Compound & Space group & Functional & Bulk modulus divided by modulus of rigidity & Longitudinal sound velocity [km/s] & Transverse wave speed c$_{T}$ [km/s] & Debye velocity [km/s] & Debye temperature [K] & Minimum phonon thermal conductivity [W/m-K] \\
\hline
NaMnFe2(PO4)3 & C2/c & r2SCAN+U & 2.07 & 6.97 & 3.78 & 4.22 & 555 & 1.6 \\